Calculated properties

Formula  Space group  Method  net magnetization [μ_B/atom]
orthorhombic CoNiSi2  Pmm2, #25  r²SCAN  0.12
Co2Ge  Pnma  GGA-PBEsol  0.37